When interstitial H in theta-Al2O3 [C2/m] (charge -1, Cs symmetry, local vibrational mode: the 3rd highest of 3, a bend or wag of H across its bonds to Al and Al) is calculated with r2SCAN, the harmonic frequency ω is 1246 cm^-1.
We ran r2SCAN on an O atom (bonded to 1 In, 1 Ga and 1 Zn; 3.36 Å from the defect) at an O vacancy (charge 0; the missing O was bonded to 1 In and 2 Ga; nearest metals In at 1.6 Å, Ga at 1.7 Å, Ga at 2.2 Å, Zn at 3.4 Å and Zn at 3.5 Å) in non-crystalline In–Ga–Zn oxide with [In]:[Ga]:[Zn] = 2:1:1 (remark: not checked against measurements; a learned potential made the glass; with the core hole its sign may differ) and found that its O 1s XPS binding energy shift (initial-state approximation) referenced to the mean of all O sites in the defect-free film is -0.31 eV and its initial-state O 1s core-level binding energy shift relative to the same atom in the defect-free structure is -0.22 eV.